Computed values

With r²SCAN, we obtain for Al2O3–BaO glass (42.9 mol% Al2O3, 57.1 mol% BaO) (remark: a learned potential made the glass) an ε(0) of 12.1.